Calculated properties

ordered PtS₀.₅Se₁.₅ [Cm, no. 8], (100)-plane biaxial strain: +0.8%; LDA; density of states within about 0.2 eV of the Fermi level 0.212 states/eV per atom; energy relative to the unstrained cell 1.311 meV/atom; mean in-plane stress, positive in tension 1.401 GPa
VZr₂HfN₄ [Pmm2, no. 25]; PBE; lattice constant a 3.180 Å; lattice constant b 4.515 Å; lattice constant c 6.330 Å; density 8.549 g/cm³; mean distance to the nearest neighbour 2.210 Å; shortest distance from Hf to its first shell of neighbours 2.182 Å